Calculated properties

crystal, case, functional, remark, ⁹³Nb isotropic hyperfine coupling constant [MHz]
baddeleyite-type hafnium(IV) oxide, "fluorine atom occupying an oxygen lattice site next to a niobium atom occupying a hafnium lattice site, charge +1, spin 1/2, on the O site with 3 Hf at a mean 2.08 Å, about C1 symmetry, nucleus: Nb with 6 O at 1.99 to 2.21 Å and 1 F at 2.22 Å, part of the defect and with the most spin", DFT-HSE06, "transition-metal guests' couplings missed their lab check; much of the isotropic part may be the PAW potential's error; the PAW potential put a test molecule's isotropic part far off; the orbital term is left out, and may be large", -284